Hf₂TiSiO₈ in P2/m | GLLB-SC | hole mass (harmonic mean over directions) 2.015 m_e
BaSrHfS4 in Cmmm, -0.5% biaxial strain in the (001) plane | DFT (PBEsol) (remark: doubtful) | hole mass (harmonic mean over directions) 0.822 m_e
Si₂GeC₃ in Cm, +1.6% biaxial strain in the (100) plane, other dimensions held | DFT (r2SCAN) | hole mass (harmonic mean over directions) 0.595 m_e | mean in-plane stress, positive in tension 8.772 GPa
CuC₂N₃ in Pnma | DFT (r2SCAN) (remark: doubtful) | hole mass (harmonic mean over directions) 2.494 m_e